HSE gives an O vacancy near the SiO2/strained-Si0.75Ge0.25(001) interface, strain set by Si (5.7 Å into the amorphous SiO2 from interface 1, total charge 0, reaction: Si-Si + HCl → Si-Cl + H-Si) (remark: one path at one site in one model; an end point may not be fully relaxed; may include a change elsewhere in the stack; not checked against measurements) a FS energy referenced to the separated reactants, neutral site and gas-phase HCl of -1.10 eV.